With HSE03, we obtain for KPbTa2O6 [No. 225] (uniaxial strain ε = +2% along [110]) a mean density of states in a window of roughly ±0.2 eV centred on EF of 0.202 states/eV per atom.